* Fe2NbP2Zr (space group Pmn21): PBEsol bulk modulus 243 GPa